Simulation summary

ferroelectric orthorhombic hafnium oxide, La–Y complex (La<sub>Hf</sub>–Y<sub>Hf</sub>), charge -1, spin 1/2, about C1 symmetry, nucleus: Hf with 7 O at 2.03 to 2.27 Å, 2.06 Å from the atom with the most spin; PBEsol on HSE06 geometries (remark: this charge is never the stable one; the electron may be partly the host's own); net spin on the atom (in its Voronoi cell) -0.010 electrons
4H-silicon carbide, complex formed by vanadium on the Si site and a native C interstitial, 4H polytype, charge +1, spin 1, on the quasi-cubic site of Si, about C3v symmetry, nucleus: C with 3 Si at 1.85 to 1.86 Å and 1 V at 1.97 Å, 1.97 Å from the atom with the most spin, mean of 3 alike; r2SCAN on HSE06 geometries (remark: the ground state is unsure); net spin on the atom (in its Voronoi cell) 0.077 electrons
silicon-I, Pt–Sn complex (Pt<sub>Si</sub>–Sn<sub>Si</sub>), charge -1, spin 1/2, about C1 symmetry, nucleus: Pt with 3 Si at 2.31 Å and 1 Sn at 2.56 Å, part of the defect and with the most spin; DD-PBE0 on HSE06 geometries (remark: sensitive to the k-mesh); net spin on the atom (in its Voronoi cell) 0.208 electrons